Computed values

Q: What does HSE give for a W interstitial (Wᵢ) in zinc blende gallium(III) arsenide in F4̄3m, No. 216 (charge +3, spin 3/2, about Td symmetry, nucleus: W with 4 Ga at 2.69 to 2.70 Å and 6 As at 2.80 to 2.81 Å, part of the defect and with the most spin) (remark: transition-metal guests' couplings missed their lab check; the orbital term is left out, and may be large; the isotropic part lacks core polarization; in a test radical the isotropic part was over 25% off the all-electron value)?
A: The axial hyperfine parameter b for ¹⁸³W (with A∥ = a + 2b) is 0.00 MHz.

Task: estimate the DD-PBE0 on HSE06 geometries result for the La-W pair (La_Zr–W_Hf) in ordered Hf₀.₅Zr₀.₅O₂ in Pc, No. 7 (polar orthorhombic phase, Hf and Zr in alternate (001) planes, charge -3, spin 1, about C1 symmetry, nucleus: W with 6 O at 2.07 to 2.29 Å and 1 Zr at 2.85 Å, part of the defect and with the most spin) (remark: transition-metal guests' couplings missed their lab check; the orbital term is left out, and may be large; the isotropic part lacks core polarization).
Answer: axial hyperfine parameter b for ¹⁸³W (with A∥ = a + 2b) -3.77 MHz